Computed values

PBE run on ScIn2AlN4 (P2/m) finished: formation energy = -0.48 eV per atom
PBEsol run on Ga5PAs2Sb2 (R3m) finished: formation energy = -0.20 eV per atom
PBEsol run on Ga2AlAs3 (Cmc21) finished: formation energy = -0.34 eV per atom
PET-OMat-S (machine-learned potential) run on Mg3AlSi8 (R-3m) finished: formation energy = 0.09 eV per atom